Task: estimate the DFT (r2SCAN) result for the (11-1) face of monoclinic HfSi2O6 in C2/c.
Answer: depth of the valence band maximum below the vacuum level in semilocal DFT 8.72 eV and semi-local DFT electron affinity (EA) 2.50 eV

Q: What does r²SCAN+rVV10 give for the (01-12) face of trigonal GaSrSiH in P3m1 (remark: may be polar)?
A: The surface energy is 1.07 J m⁻².